crystal; space group; method; ΔH_f [eV atom⁻¹]
RaTiN2; P21/c; r2SCAN+rVV10; -1.48
DyPdCu4; F-43m; r2SCAN; -0.38
HfTi5N4; C2/m; r2SCAN; -1.60
Cu24Al7Sn; Fm-3m; r2SCAN; -0.15
SrLaAgTe3; Pnma; r2SCAN; -1.50
Gd7Cu16TiO32; P1; r2SCAN+U; -1.86
YNi4Si; Cmmm; r2SCAN; -0.59
Ba2(O2)(OH)2; C2/m; r2SCAN; -1.92
Mn3AlC; Pnma; r2SCAN; -0.16
Sc2Hf5N8; I4/mmm; r2SCAN; -1.97
CsRbNi9In11; R3m; r2SCAN+rVV10; -0.16
Nb3Ge2; P4/mbm; r2SCAN; -0.49
HfFeSi2; Pbam; r2SCAN; -0.57
Sc2InB3; P-3m1; r2SCAN; -0.72
Tl2TiF6; P-3m1; PBEsol; -2.74
KTa10Nb4S4; P4/mmm; r2SCAN; -0.55